First-principles data

| crystal | symmetry | method | magnetic moment per atom [μB/atom] |
|---|---|---|---|
| CaNiF6 | P-31c | r2SCAN | 0.00 |